Calculated properties

Pd₆CdGa (P-6m2) by r²SCAN-L (remark: doubtful: the cell and its end members may not have kept one structure) → enthalpy of mixing ΔH_mix from the P63/mmc end members Pd₃Cd and Pd₃Ga 17.58 meV atom⁻¹